We ran rev-vdW-DF2 on r²SCAN+rVV10 geometries on the reaction Hf-N + H2 → Hf-H + H-N of one molecule with one Hf-N bond in amorphous Hf2Si2O5N2 (at one 2.46 Å bond picked as typical, with the attacked Hf bonded to 5 O and 3 N, and the leaving N to 1 Si and 3 Hf at angles of 94°, 94° and 127° to the bond) (remark: barely checked against measurements; a learned potential made the glass; probably about 0.2 eV too low, to judge by coupled cluster on molecules; the search is unsure in glasses with a metal; a higher saddle may lie on the way) and found that its transition-state energy (relative to the free gas and the empty glass) is 2.10 eV and its activation barrier (from the molecule's lowest state beside the bond) is 1.05 eV. When C on O's site next to Si on Zr's site in monoclinic ZrO2 (space group P21/c) (charge -1, spin 1/2, on the O site with 4 Zr at a mean 2.21 Å, about C1 symmetry, nucleus: C with 1 Si at 1.86 Å and 3 Zr at 2.35 to 2.57 Å, part of the defect and with the most spin) is calculated with PBEsol on HSE06 geometries (remark: this charge is never the stable one), the isotropic ¹³C hyperfine coupling a is 46.8 MHz, the axial ¹³C hyperfine coupling b (A∥ = a + 2b) is 54.1 MHz and the net spin on the atom (in its Voronoi cell) is 0.663 electrons. We ran B3LYP-D4/C-PCM with no outer waters on Ru(C<sub>6</sub>H<sub>18</sub>N<sub>4</sub>)(H<sub>2</sub>O)<sub>2</sub>³⁺ (aq) (octahedral, doublet, ligand bound by 4 amine N; ligand, in any protonation state: triethylenetetramine) and found that its O-H bond length of the most positive H is 0.972 Å, its zero-point energy is 847.4 kJ/mol and its coordination number of Ru is 6. We ran r²SCAN+rVV10//rev-vdW-DF2 on Mo((CH3)3CN)2Cl2 adsorbed on Mo(110) precovered with 11.4 O per nm² (slab area 1.75 × 10⁻¹⁴ cm² per cell) (remark: the same calculation in rev-vdW-DF2 missed its lab check on clean surfaces; the layer rearranges into a higher form than its reference, and a lower one may exist; it may split as it lands; the layer has a lower arrangement that the search missed) and found that its adsorption energy (negative if bound) is -2.67 eV.